We ran PBEsol on r2SCAN+rVV10 geometries on bulk crystalline Al0.86Sc0.14N with a wurtzite lattice (ordered alloy with zigzag chains of the rarer cation, stress-free) (remark: not checked against measurements) and found that its optical permittivity normal to (0001) is 5.12.